Computed values

| Crystal | Symmetry | Theory | ω<sub>p</sub> [eV] | Square root of the mean-square Fermi velocity [×10⁵ m/s] | Figure of merit ρ<sub>0λ</sub> [×10⁻¹⁶ Ω m²] | Smallest intraband plasma frequency [eV] | Maximum plasma energy ħω_p [eV] | ρλ along the most favorable axis [×10⁻¹⁶ Ω m²] |
|---|---|---|---|---|---|---|---|---|
| LaSc<sub>4</sub>Se<sub>6</sub> | No. 63 | r²SCAN | 2.72 | 3.95 | 27.7 | 0.88 | 3.30 | 19.2 |